Computed values

[DFT-r2SCAN] Al2 Pd7 Sn1 in I4/mmm: average volume of palladium atoms by Bader partitioning = 19.0 Å3, average volume of aluminum atoms by Bader partitioning = 5.6 Å3, average volume of tin atoms by Bader partitioning = 15.8 Å3
[r²SCAN+U+rVV10] I6 Mn1 V1 in C2/m: net spin moment = 0.8 μB/atom
[DFT-r2SCAN] Au2GeP2 in C2/m: unscreened intraband plasma energy = 3.04 eV, minimum unscreened ħω_p over polarizations = 2.58 eV, position of the lowest plasmon resonance = 13.58 eV, opaque-surface solar absorptance α_sol = 54 %, visible transmittance T_vis at a film thickness of 10 nm = 30 %, spectral width of the indefinite-permittivity range = 0.00 eV
[r²SCAN+U+rVV10 shifted to the HSE06 gap] TiICl2 in P-1: n (λ = 589 nm, E at 24° to c) = 2.11, refractive index for 589 nm light polarised at an angle of 12° to the a-axis = 2.18, index of refraction at 35° to the b-axis for a wavelength of 589 nm = 2.25
[DFT-r2SCAN] HfNbZn4 in F-43m: formation energy from the elements = -0.2 eV/atom
[DFT-r2SCAN] Au2 Ba1 Ge1 in I-4m2 (remark: metallic, and in good metals electrons carry most of the heat): B/G ratio = 3.61, compressional wave velocity = 2.96 km/s, sound velocity vT (shear mode) = 1.33 km/s, average speed of sound = 1.50 km/s, Debye characteristic temperature = 149 K, κph,min = 0.35 W/(m·K)
[DFT-r2SCAN] Y2Cu3AuGe4 in P-4m2: (ρλ)_max (worst transport axis) = 18.3 ×10⁻¹⁶ Ω m²
[DFT-r2SCAN] In4 Sn1 Sr2 Zn3 in P-4m2: abs. cross section per particle volume (small sphere in water, 400–700 nm) = 11 μm²/μm³, abs. cross section per particle volume (small sphere in water, 700–1350 nm) = 5.0 μm²/μm³
[DFT-r2SCAN] Ni2 Sc1 Sn2 Ti1 in R3m: average Bader charge of Sc = 1.55 e, average Bader charge of Ti = 1.41 e, average Bader charge of Ni = -1.11 e, average Bader charge of Sn = -0.37 e
[r²SCAN+rVV10] Br6 Na1 Re1 Tl1 in P-31c: magnitude of ms(Re) with SOC = 1.91 μ_B
[DFT-r2SCAN] Y4Pd2Zn in R-3m: partial DOS of Y 4d states at EF per eV and Y atom = 0.74, partial DOS of Pd 4d states at EF per eV and Pd atom = 0.12, partial DOS of Zn 3d states at EF per eV and Zn atom = 0.015
[r²SCAN+rVV10] C4H8AgFN8 in P-1: calculated bandgap = 4.1 eV
[r²SCAN+rVV10] Mn1 Te3 V1 in P2_1/m: Mn atomic magnetic moment μ(Mn) = 4.01 μ_B, V atomic magnetic moment μ(V) = 2.18 μ_B
[DFT-r2SCAN] Cu5 Fe1 Pd4 in P4/mmm: (ρλ)_max (worst transport axis) = 19.4 ×10⁻¹⁶ Ω m², current spin polarisation P = 41 %
[DFT-HSE06] AlCl2F in Immm: calculated bandgap = 6.9 eV
[r²SCAN+rVV10] MnSbS3 in Pnma: Sb NQCC (absolute value) = 273 MHz, highest Sb NQR frequency = 81.0 MHz